DFT results

* HfTiVSe6 (space group Cm), ε_[010] = -3%, uniaxial: BEEF-vdW density of states within about 0.2 eV of the Fermi energy 0.477 states/eV per atom, spin polarization ratio near the Fermi energy 73.54 %, largest atomic spin magnetic moment 1.264 μB, total energy per atom referenced to zero strain 6.675 meV per atom, tension-positive uniaxial stress -2.873 GPa
* SrRuO3 (space group Imma), biaxial ε∥ = +1%, (010) plane: r²SCAN density of states within about 0.2 eV of the Fermi energy 0.253 states/eV per atom, spin polarization ratio near the Fermi energy -95.50 %, largest atomic spin magnetic moment 1.430 μB, total energy per atom referenced to zero strain 2.603 meV per atom, average in-plane stress (σxx + σyy)/2 (tensile > 0) 3.779 GPa; vs observed: unstrained SrRuO3 (perovskite, Pnma): ordered moment 1.4 μB (for Ru, neutron diffraction)
* GeSi6C3 (space group R3m), at a pressure of 4.5 GPa: vdW-DF density of states within about 0.2 eV of the Fermi energy 0.300 states/eV per atom
* Re2WS4Te2 (space group P3m1): r2SCAN-L density of states within about 0.2 eV of the Fermi energy 0.422 states/eV per atom
* CeCuCd (space group P-62m): GGA-PBEsol density of states within about 0.2 eV of the Fermi energy 2.248 states/eV per atom, spin polarization ratio near the Fermi energy 10.44 %, largest atomic spin magnetic moment 0.069 μB
* Cd4IrAuIn2 (space group P-6m2): r²SCAN density of states within about 0.2 eV of the Fermi energy 0.243 states/eV per atom
* BiTe (space group P63/mmc): WC (remark: doubtful) density of states within about 0.2 eV of the Fermi energy 0.822 states/eV per atom
* Ti4ZrFe5 (space group P4/mmm), at a pressure of 6 GPa: optB88-vdW density of states within about 0.2 eV of the Fermi energy 0.425 states/eV per atom
* SrMnO3 (space group R-3c): GGA-PBEsol (remark: not the ground state) density of states within about 0.2 eV of the Fermi energy 0.197 states/eV per atom, spin polarization ratio near the Fermi energy 99.64 %, Voigt–Reuss–Hill shear modulus 71.95 GPa, E_VRH 191.2 GPa, single-crystal elastic constant C11 285.8 GPa, single-crystal elastic constant C12 165.4 GPa
* PtZn8 (space group I4/mmm): WC density of states within about 0.2 eV of the Fermi energy 0.252 states/eV per atom
* Co2Pt2PdMn2Ni (space group C2/m): GGA-PBEsol density of states within about 0.2 eV of the Fermi energy 1.173 states/eV per atom, spin polarization ratio near the Fermi energy -15.26 %, Voigt–Reuss–Hill shear modulus 104.5 GPa, E_VRH 266.1 GPa, largest atomic spin magnetic moment 3.214 μB, polycrystalline Poisson's ratio ν (Hill average) 0.273
* GeP (space group R-3m): WC density of states within about 0.2 eV of the Fermi energy 0.062 states/eV per atom